1. rutile stannic oxide (space group P4_2/mnm), Au_Sn center, charge -1, spin 1, about D2h symmetry, nucleus: O with 2 Sn at 2.02 Å and 1 Au at 2.13 Å, 2.13 Å from the atom with the most spin, mean of 2 alike: r²SCAN on HSE06 geometries (remark: the ground state is unsure; in a test radical the isotropic part was over 25% off the all-electron value) isotropic ¹⁷O hyperfine coupling a -62.7 MHz, axial ¹⁷O hyperfine coupling b (A∥ = a + 2b) -10.3 MHz